First-principles data

## Ir2 Mg2 Si3 [C2/m]
r²SCAN results
colour CIELAB (L*): 70
colour CIELAB (a*): 4
colour CIELAB (b*): 3
colour CIELAB (C*): 5